Ti (titanium) (P63/mmc, No. 194), He–vacancy complex
functional: r2SCAN
remark: not checked against measurements
log10 of the vacancies per host atom needed to trap half of the He (100 °C): -19.1
log10 of the vacancies per host atom needed to trap half of the He (400 °C): -11.2
log10 of the vacancies per host atom needed to trap half of the He (800 °C): -7.5